First-principles data

C substituting for O together with added H near the amorphous SiO$_2$/amorphous InGaZnO$_4$ interface (structural model 2), distance from interface 1 into the amorphous SiO$_2$: 1.7 Å
functional: HISS
remark: one site in one model; the passivant doesn't stay bonded at the defect; includes a wider rearrangement of the stack; an unsure charge correction; the same calculation in HSE06 missed its lab check
transition level above valence band of amorphous InGaZnO4 (+4/+3): 1.61 eV

Sn substituting for Ga, with H added, near the a-Al$_2$O$_3$/a-InGaZnO$_4$ interface, distance from interface 1 into the amorphous InGaZnO$_4$: 0.6 Å
functional: TASK
remark: one site in one model; one charge is only metastable; the glass itself may hold the carrier; includes a wider rearrangement of the stack; the same calculation in HSE06 missed its lab check
transition level above valence band of amorphous InGaZnO4 (+2/+1): 3.04 eV

interstitial H near the interface of amorphous HfO2 on amorphous InGaZnO4, 3.7 Å into the amorphous HfO2 from interface 2, bonded to 1 O at charge +1, bonded to 2 Hf at charge -1
functional: r²SCAN
remark: one site in one model; one charge is only metastable; its depth differs with its charge; the same calculation in HSE06 missed its lab check
transition level above valence band of amorphous InGaZnO4 (+1/-1): 2.90 eV